Simulation summary

formula & system & method & remark & principal ²⁷Al hyperfine value (smallest in size) [MHz] & principal ²⁷Al hyperfine value (middle in size) [MHz] & principal ²⁷Al hyperfine value (largest in size) [MHz] \\
\hline
AlN (aluminum nitride) & Li replacing Al next to O replacing N, charge +1, spin 1, about Cs symmetry, nucleus: Al with 4 N at 1.87 to 1.89 Å, 1.89 Å from the atom with the most spin, mean of 2 alike, the lower in isotropic coupling's size of 2 such & HSE06 & the isotropic part lacks core polarization & -11.5 & -13.4 & -13.8 \\
sapphire (alumina) & C replacing Al next to Zr replacing Al, charge +1, spin 1/2, about C3 symmetry, nucleus: Al with 6 O at 1.84 to 1.96 Å, 2.96 Å from the atom with the most spin, mean of 3 alike & HSE06 & this charge is never the stable one; the isotropic part lacks core polarization & 4.32 & 4.73 & 7.34 \\